{"formula": "monoclinic Ga2AlAsS3", "sg": "Cm", "xc": "r2SCAN+rVV10", "crystal density [g/cm^3]": 3.62, "ΔE vs. competing phases [meV atom⁻¹]": 64, "cohesive energy [eV/atom]": 3.96}
{"formula": "alpha-B2O3", "sg": "P3121", "xc": "DFT (r2SCAN)", "crystal density [g/cm^3]": 2.52, "ΔE vs. competing phases [meV atom⁻¹]": -1284, "cohesive energy [eV/atom]": 6.72, "expt.": "density 2.56 g/cm³ (B2O3-I (hexagonal)), cohesive energy 6.4718 eV per atom (hexagonal, 0 K)"}
{"formula": "NiAs-type RhBi", "xc": "DFT (r2SCAN)", "crystal density [g/cm^3]": 12.32, "ΔE vs. competing phases [meV atom⁻¹]": -27, "cohesive energy [eV/atom]": 4.05, "total DOS at the Fermi energy [per eV per atom]": 0.59, "expt.": "density 12.5 g/cm³ (powder, 293 K, annealed at 250 C, immersion in CCl4)"}
{"formula": "β-K3AlF6", "sg": "I4/m", "xc": "DFT (r2SCAN)", "crystal density [g/cm^3]": 2.84, "ΔE vs. competing phases [meV atom⁻¹]": -28, "cohesive energy [eV/atom]": 4.58}
{"formula": "tetragonal LaZn3Ga", "sg": "I4mm", "xc": "DFT (r2SCAN)", "crystal density [g/cm^3]": 6.92, "ΔE vs. competing phases [meV atom⁻¹]": -9, "cohesive energy [eV/atom]": 2.73, "total DOS at the Fermi energy [per eV per atom]": 0.37}
{"formula": "LaPS", "sg": "Pnma", "xc": "DFT (r2SCAN)", "crystal density [g/cm^3]": 4.78, "ΔE vs. competing phases [meV atom⁻¹]": -66, "cohesive energy [eV/atom]": 5.33}
{"formula": "trigonal Mo2TeSe3", "sg": "P3m1", "xc": "r2SCAN+rVV10", "crystal density [g/cm^3]": 7.06, "ΔE vs. competing phases [meV atom⁻¹]": 21, "cohesive energy [eV/atom]": 4.39}
{"formula": "hexagonal BaNi2Cu3", "sg": "P6/mmm", "xc": "DFT (r2SCAN)", "crystal density [g/cm^3]": 7.91, "ΔE vs. competing phases [meV atom⁻¹]": 96, "cohesive energy [eV/atom]": 3.76, "total DOS at the Fermi energy [per eV per atom]": 0.36}